According to r2SCAN, Ti5Sn3P [P63/mcm] has a mean atoms-in-molecules (AIM) basin volume for Ti of 11.8 Å3, a mean atoms-in-molecules (AIM) basin volume for Sn of 27.2 Å3 and a mean atoms-in-molecules (AIM) basin volume for P of 19.2 Å3.

At the r²SCAN+rVV10 level, C26H14F4I2N6 [P-1] shows a mean atoms-in-molecules (AIM) basin volume for C of 10.0 Å3, a mean atoms-in-molecules (AIM) basin volume for H of 6.4 Å3, a mean atoms-in-molecules (AIM) basin volume for N of 12.5 Å3, a mean atoms-in-molecules (AIM) basin volume for I of 43.2 Å3 and a mean atoms-in-molecules (AIM) basin volume for F of 15.2 Å3.

According to r²SCAN+rVV10, Rb$_3$K$_4$LiI$_8$ [R$\bar{3}$m] has a mean atoms-in-molecules (AIM) basin volume for Rb of 29.4 Å3, a mean atoms-in-molecules (AIM) basin volume for K of 23.3 Å3, a mean atoms-in-molecules (AIM) basin volume for Li of 5.4 Å3 and a mean atoms-in-molecules (AIM) basin volume for I of 62.8 Å3.

According to r²SCAN+rVV10, Ca$_3$BiP [Pnma] has a mean atoms-in-molecules (AIM) basin volume for Ca of 16.2 Å3, a mean atoms-in-molecules (AIM) basin volume for Bi of 64.6 Å3 and a mean atoms-in-molecules (AIM) basin volume for P of 41.7 Å3.

According to r2SCAN, Zr$_4$Co$_3$Si [Pm] has a mean atoms-in-molecules (AIM) basin volume for Zr of 14.8 Å3, a mean atoms-in-molecules (AIM) basin volume for Co of 18.3 Å3 and a mean atoms-in-molecules (AIM) basin volume for Si of 20.9 Å3.

According to r2SCAN, Sc$_2$ZrZnC [P4/mmm] has a mean atoms-in-molecules (AIM) basin volume for Sc of 11.9 Å3, a mean atoms-in-molecules (AIM) basin volume for Zr of 17.4 Å3, a mean atoms-in-molecules (AIM) basin volume for Zn of 32.5 Å3 and a mean atoms-in-molecules (AIM) basin volume for C of 16.6 Å3.

According to r2SCAN, RaSrAm$_2$O$_6$ [P2$_1$/m] has a mean atoms-in-molecules (AIM) basin volume for Ra of 26.0 Å3, a mean atoms-in-molecules (AIM) basin volume for Sr of 18.2 Å3, a mean atoms-in-molecules (AIM) basin volume for Am of 15.6 Å3 and a mean atoms-in-molecules (AIM) basin volume for O of 14.9 Å3.

At the r2SCAN level, Ba$_2$YPd$_4$Sn$_3$ [P$\bar{4}$m2] shows a mean atoms-in-molecules (AIM) basin volume for Ba of 26.9 Å3, a mean atoms-in-molecules (AIM) basin volume for Y of 17.7 Å3, a mean atoms-in-molecules (AIM) basin volume for Pd of 25.6 Å3 and a mean atoms-in-molecules (AIM) basin volume for Sn of 25.9 Å3.

At the r2SCAN level, Fe$_5$Ga [C2/m] shows a mean atoms-in-molecules (AIM) basin volume for Fe of 11.8 Å3 and a mean atoms-in-molecules (AIM) basin volume for Ga of 12.9 Å3.

According to r2SCAN, HfCu3Si2 [C2/m] has a mean atoms-in-molecules (AIM) basin volume for Hf of 14.2 Å3, a mean atoms-in-molecules (AIM) basin volume for Cu of 12.4 Å3 and a mean atoms-in-molecules (AIM) basin volume for Si of 15.7 Å3.

According to r²SCAN+U, LiMn(CO$_3$)$_2$ [P$\bar{1}$] has a mean atoms-in-molecules (AIM) basin volume for Li of 3.2 Å3, a mean atoms-in-molecules (AIM) basin volume for Mn of 8.0 Å3, a mean atoms-in-molecules (AIM) basin volume for C of 2.9 Å3 and a mean atoms-in-molecules (AIM) basin volume for O of 12.7 Å3.

At the r2SCAN level, La$_2$Pt$_4$AuGa$_3$ [P$\bar{4}$m2] shows a mean atoms-in-molecules (AIM) basin volume for La of 20.8 Å3, a mean atoms-in-molecules (AIM) basin volume for Pt of 23.1 Å3, a mean atoms-in-molecules (AIM) basin volume for Au of 21.7 Å3 and a mean atoms-in-molecules (AIM) basin volume for Ga of 14.0 Å3.

According to r2SCAN, Sr3Pd2Sn4 [C2/m] has a mean atoms-in-molecules (AIM) basin volume for Sr of 19.5 Å3, a mean atoms-in-molecules (AIM) basin volume for Pd of 28.9 Å3 and a mean atoms-in-molecules (AIM) basin volume for Sn of 31.9 Å3.

At the r2SCAN level, V$_{12}$Ga$_3$P [Pmmm] shows a mean atoms-in-molecules (AIM) basin volume for V of 11.9 Å3, a mean atoms-in-molecules (AIM) basin volume for Ga of 17.3 Å3 and a mean atoms-in-molecules (AIM) basin volume for P of 17.7 Å3.

At the r2SCAN level, ScNi$_9$Ge$_2$ [P4/mmm] shows a mean atoms-in-molecules (AIM) basin volume for Sc of 9.2 Å3, a mean atoms-in-molecules (AIM) basin volume for Ni of 11.5 Å3 and a mean atoms-in-molecules (AIM) basin volume for Ge of 12.4 Å3.

At the r2SCAN level, Cr$_2$MnCo [P4mm] shows a mean atoms-in-molecules (AIM) basin volume for Cr of 12.1 Å3, a mean atoms-in-molecules (AIM) basin volume for Mn of 12.1 Å3 and a mean atoms-in-molecules (AIM) basin volume for Co of 13.4 Å3.

According to r2SCAN, Eu$_3$OsO$_7$ [Cmcm] has a mean atoms-in-molecules (AIM) basin volume for Eu of 15.2 Å3, a mean atoms-in-molecules (AIM) basin volume for Os of 10.5 Å3 and a mean atoms-in-molecules (AIM) basin volume for O of 13.1 Å3.

At the r2SCAN level, Ba$_2$Ir$_3$PtSb$_4$ [P$\bar{4}$m2] shows a mean atoms-in-molecules (AIM) basin volume for Ba of 24.3 Å3, a mean atoms-in-molecules (AIM) basin volume for Ir of 24.8 Å3, a mean atoms-in-molecules (AIM) basin volume for Pt of 24.0 Å3 and a mean atoms-in-molecules (AIM) basin volume for Sb of 21.9 Å3.

At the r²SCAN+rVV10 level, CsAtCl6 [R-3m] shows a mean atoms-in-molecules (AIM) basin volume for Cs of 36.7 Å3, a mean atoms-in-molecules (AIM) basin volume for At of 18.0 Å3 and a mean atoms-in-molecules (AIM) basin volume for Cl of 33.2 Å3.

According to r2SCAN, CaGaAl [Pnma] has a mean atoms-in-molecules (AIM) basin volume for Ca of 14.6 Å3, a mean atoms-in-molecules (AIM) basin volume for Ga of 32.1 Å3 and a mean atoms-in-molecules (AIM) basin volume for Al of 17.7 Å3.

According to r²SCAN+rVV10, AcI$_3$ (actinium triiodide) [P6$_3$/m] has a mean atoms-in-molecules (AIM) basin volume for Ac of 25.8 Å3 and a mean atoms-in-molecules (AIM) basin volume for I of 45.0 Å3.

At the r2SCAN level, Na$_5$HfAs$_3$ [P2$_1$/c] shows a mean atoms-in-molecules (AIM) basin volume for Na of 10.7 Å3, a mean atoms-in-molecules (AIM) basin volume for Hf of 17.4 Å3 and a mean atoms-in-molecules (AIM) basin volume for As of 49.3 Å3.

According to r2SCAN, FeRh$_{12}$Pt$_3$ [P4/mmm] has a mean atoms-in-molecules (AIM) basin volume for Fe of 9.9 Å3, a mean atoms-in-molecules (AIM) basin volume for Rh of 13.9 Å3 and a mean atoms-in-molecules (AIM) basin volume for Pt of 15.7 Å3.

According to r2SCAN, La$_3$Bi$_{13}$Ti$_{12}$O$_{48}$ [P1] has a mean atoms-in-molecules (AIM) basin volume for La of 17.0 Å3, a mean atoms-in-molecules (AIM) basin volume for Bi of 18.0 Å3, a mean atoms-in-molecules (AIM) basin volume for Ti of 7.0 Å3 and a mean atoms-in-molecules (AIM) basin volume for O of 12.7 Å3.